Calculations on Ag_{C} in C (Fd-3m) (charge +2, spin 1/2, about C3v symmetry, nucleus: C with 4 C at 1.52 to 1.55 Å, 2.25 Å from the atom with the most spin, mean of 3 alike) with DFT-HSE06 yield an isotropic ¹³C hyperfine coupling constant of 35.7 MHz, a b(¹³C) (where A∥ = a + 2b) of 5.38 MHz, an integrated spin magnetization in the atom's Voronoi volume of 0.041 electrons, an atomic s spin population ρ_s (PAW sphere) of 0.005 electrons and a p contribution to the site's PAW-sphere spin magnetisation of 0.025 electrons.

With DD-PBE0 on HSE06 geometries, we obtain for Sc_{Si}–P_{C} in 4H-SiC (4H polytype, charge +1, spin 1/2, on the quasi-cubic site of C and the quasi-cubic site of Si, about Cs symmetry, nucleus: C with 4 Si at 1.87 to 1.90 Å, 2.77 Å from the atom with the most spin, mean of 2 alike) an isotropic ¹³C hyperfine coupling constant of 15.5 MHz, a b(¹³C) (where A∥ = a + 2b) of 7.72 MHz and an integrated spin magnetization in the atom's Voronoi volume of 0.070 electrons.

With DFT-HSE06, we obtain for C_{O}–C_{O} in monoclinic ZrO2 (charge -1, spin 1/2, on the O site with 4 Zr at a mean 2.21 Å and the O site with 3 Zr at a mean 2.09 Å, about C1 symmetry, nucleus: C with 1 C at 1.44 Å and 4 Zr at 2.14 to 2.41 Å, part of the defect, 1.44 Å from the atom with the most spin) (remark: this charge is never the stable one) an isotropic ¹³C hyperfine coupling constant of -5.36 MHz, a b(¹³C) (where A∥ = a + 2b) of 15.2 MHz, an integrated spin magnetization in the atom's Voronoi volume of 0.190 electrons, an atomic s spin population ρ_s (PAW sphere) of 0.002 electrons and a p contribution to the site's PAW-sphere spin magnetisation of 0.073 electrons.

With DFT-HSE06, we obtain for S_{N}–C_{N} in wurtzite AlN (charge +1, spin 1/2, about Cs symmetry, nucleus: C with 4 Al at 1.94 to 2.03 Å, part of the defect and with the most spin) an isotropic ¹³C hyperfine coupling constant of 29.8 MHz, a b(¹³C) (where A∥ = a + 2b) of 57.2 MHz, an integrated spin magnetization in the atom's Voronoi volume of 0.639 electrons, an atomic s spin population ρ_s (PAW sphere) of 0.015 electrons and a p contribution to the site's PAW-sphere spin magnetisation of 0.324 electrons.

With DFT-HSE06, we obtain for C on P's site next to C on P's site in zinc-blende InP (F-43m) (charge +1, spin 1/2, about Cs symmetry, nucleus: C with 1 C at 1.26 Å and 1 In at 2.35 Å, part of the defect, 4.14 Å from the atom with the most spin) (remark: this charge is never the stable one) an isotropic ¹³C hyperfine coupling constant of -4.53 MHz, a b(¹³C) (where A∥ = a + 2b) of 0.12 MHz, an integrated spin magnetization in the atom's Voronoi volume of -0.001 electrons, an atomic s spin population ρ_s (PAW sphere) of -0.001 electrons and a p contribution to the site's PAW-sphere spin magnetisation of -0.001 electrons.

With DFT-HSE06, we obtain for Ca_{Ga}–C_{O} in beta-Ga2O3 (charge 0, spin 1/2, on the O site with 3 Ga at a mean 1.91 Å and the Ga site with 6 O at a mean 2.00 Å, about C1 symmetry, nucleus: C with 1 O at 1.42 Å, 2 Ga at 1.95 to 2.06 Å and 1 Ca at 2.58 Å, part of the defect and with the most spin) an isotropic ¹³C hyperfine coupling constant of 95.3 MHz, a b(¹³C) (where A∥ = a + 2b) of 67.4 MHz, an integrated spin magnetization in the atom's Voronoi volume of 0.713 electrons, an atomic s spin population ρ_s (PAW sphere) of 0.026 electrons and a p contribution to the site's PAW-sphere spin magnetisation of 0.361 electrons.

With DD-PBE0 on HSE06 geometries, we obtain for V_{Al}–C_{Al} in alpha-Al2O3 (charge +2, spin 2, about C1 symmetry, nucleus: C with 3 O at 1.28 to 1.29 Å, part of the defect, 6.86 Å from the atom with the most spin) (remark: the ground state is unsure) an isotropic ¹³C hyperfine coupling constant of 0.02 MHz, a b(¹³C) (where A∥ = a + 2b) of 0.24 MHz and an integrated spin magnetization in the atom's Voronoi volume of 0.000 electrons.

With r2SCAN on HSE06 geometries, we obtain for Si_{Hf}–C_{O} in monoclinic HfO2 (charge -1, spin 1/2, on the O site with 4 Hf at a mean 2.20 Å, about C1 symmetry, nucleus: C with 1 Si at 1.85 Å and 3 Hf at 2.33 to 2.51 Å, part of the defect and with the most spin) (remark: this charge is never the stable one; in a test radical the isotropic part was over 25% off the all-electron value) an isotropic ¹³C hyperfine coupling constant of 106 MHz and a b(¹³C) (where A∥ = a + 2b) of 61.0 MHz.

With DFT-HSE06, we obtain for C_{N}–C_{B} in h-BN (P63/mmc) (at the measured lattice, charge +1, spin 1/2, about C2v symmetry, nucleus: C with 1 C at 1.43 Å and 2 B at 1.54 Å, part of the defect and with the most spin) an isotropic ¹³C hyperfine coupling constant of 40.7 MHz, a b(¹³C) (where A∥ = a + 2b) of 50.7 MHz, an integrated spin magnetization in the atom's Voronoi volume of 0.540 electrons, an atomic s spin population ρ_s (PAW sphere) of 0.015 electrons and a p contribution to the site's PAW-sphere spin magnetisation of 0.283 electrons.